{"formula": "solid Ga(CH2tBu)(acac)(Me) (CH2tBu has SMILES CC(C)(C)[CH2-])", "case": "molecular crystal, space group P21/c, 4 formula units per primitive cell, hypothetical packing copied from the In analogue", "xc": "rev-vdW-DF2", "mean Ga-O bond length [Å]": 1.995, "mean Ga-C bond length [Å]": 1.974, "shortest intermolecular C-H contact [Å]": 2.63, "shortest intermolecular H-H contact [Å]": 2.27, "shortest intermolecular O-H contact [Å]": 2.61, "shortest intermolecular Ga-O contact [Å]": 3.29}
{"formula": "amorphous indium-gallium oxide (1:1 In:Ga)", "case": "O atom (bonded to 2 In and 1 Ga at 1.83 to 2.24 Å), quenched sample no. 4, free of defects", "xc": "LAK on r2SCAN geometries", "remark": "such values missed their lab check; a learned potential made the glass", "quadrupole coupling C_Q of ¹⁷O [MHz]": 3.47}
{"formula": "Al7BN8", "sg": "Cm", "case": "interstitial P, an ordered alloy, with the pure elements as reservoirs", "xc": "HSE06", "remark": "a lower state may be missing; not checked against measurements", "formation energy with Fermi level in mid gap [eV]": 3.97, "most stable charge with Fermi level in mid gap [e]": 3, "formation energy with Fermi level at valence band top (charge +3) [eV]": -3.61, "formation energy with Fermi level at valence band top (charge +1) [eV]": 1.64, "formation energy with Fermi level at valence band top (charge 0) [eV]": 4.67, "formation energy with Fermi level at valence band top (charge -1) [eV]": 7.79}
{"formula": "monoclinic HfO₂", "sg": "P2₁/c, #14", "case": "F_{O}-Hᵢ pair, O sublattice position coordinated by 3 Hf atoms, mean separation 2.08 Å, total spin magnetization 1 μB (charge state +1), 0 μB (charge state 0), metastable state of the 0 defect", "xc": "HSE06", "remark": "one charge is never the lowest (negative U); a lower electronic state was found; such values missed their lab check", "relaxation energy (charge +1, from the geometry of charge 0) [eV]": 0.78, "Huang Rhys factor (charge +1, from the geometry of charge 0)": 21, "effective phonon energy (charge +1, along the +1/0 configuration coordinate) [meV]": 28, "relaxation energy (charge 0, from the geometry of charge +1) [eV]": 0.55, "Huang Rhys factor (charge 0, from the geometry of charge +1)": 13, "effective phonon energy (charge 0, along the +1/0 configuration coordinate) [meV]": 27}
{"formula": "D022 TaPd₃", "sg": "I4/mmm, #139", "case": "no grain boundaries, completely diffuse surface scattering, orientation average", "xc": "r2SCAN + a Boltzmann size-effect model", "remark": "not checked against measurements; its bulk resistivity comes from a calculation that missed its lab check", "square-wire resistivity at 295 K (5 nm wide) [μΩ cm]": 40.5, "square-wire resistivity at 295 K (10 nm wide) [μΩ cm]": 25.2, "square-wire resistivity at 295 K (20 nm wide) [μΩ cm]": 17.4, "square-wire resistivity at 295 K (50 nm wide) [μΩ cm]": 12.7}
{"formula": "supported Sb_2 cluster on bare TiN(111), Ti-terminated", "case": "lowest total energy among the structures sampled, no cluster-surface reaction", "xc": "r2SCAN+rVV10", "remark": "this method missed its lab check; the slab's magnetism may be an artefact", "binding energy per atom against isolated adatoms (positive if bound) [eV]": 0.01, "energy to detach one atom as an isolated adatom [eV]": 0.01, "binding energy per atom against free atoms (positive if bound) [eV]": 4.83}
{"formula": "InGaZnO₄ (amorphous, low density, 5.24 g/cm³)", "case": "Ga atom (bonded to 4 O; 3.15 Å from the defect) at an O vacancy holding one H (charge -1; as H on metal; the missing O was bonded to 2 In and 1 Ga; nearest metals Ga at 1.8 Å, In at 2.2 Å, In at 2.5 Å, Ga at 3.2 Å and In at 3.5 Å)", "xc": "r2SCAN", "remark": "not checked against measurements; a learned potential made the glass; metals trap two of the electrons, and in HSE06 such forms are almost never as stable as charge +1; includes a lasting rearrangement of the glass; without the cell's charged background, about 0.2 eV higher per unit of positive charge; with the core hole its sign may differ", "initial-state Ga 1s binding-energy shift (relative to its element's mean in the defect-free film) [eV]": 0.07, "initial-state Ga 1s binding-energy shift (relative to the same atom without the defect) [eV]": 0.15}
{"formula": "CH₃CH₂CHC on the mixed aluminum/rhodium-terminated RhAl (110) surface", "xc": "rev-vdW-DF2", "net Bader charge on the adsorbate [e]": -0.65, "work function change on adsorption (one adsorbate per 1.01 nm²) [eV]": -0.52, "highest harmonic wavenumber of the adsorbate [cm-1]": 3012}